Within PBE, HgCdSe2 (R3m) is found to have a bulk modulus of 44 GPa. Within LDA, Au3LiO2 (R-3m) is found to have a bulk modulus of 117 GPa. Within PBEsol, NiMgF4 (Cmmm) is found to have a bulk modulus of 112 GPa. rock-salt YN (Fm-3m) was studied in PET-OMat-S (machine-learned potential), where its bulk modulus equals 154 GPa. Within SevenNet-0 (machine-learned potential), fluorite-type SrCl2 (Fm-3m) is found to have a bulk modulus of 37 GPa. In experiments on it, the bulk modulus is 36.81 GPa (fluorite, single crystal, 298 K, adiabatic, Hill average from single-crystal elastic constants, Brillouin scattering). Within PET-OMAD-S (machine-learned potential), Mg3ZnO4 (R-3m) is found to have a bulk modulus of 173 GPa. Pt2GeSi (P21/m) was studied in PET-OMat-S (machine-learned potential), where its bulk modulus equals 153 GPa. PtPdTi2 (Pmm2) was studied in EAM (force field), where its bulk modulus equals 152 GPa.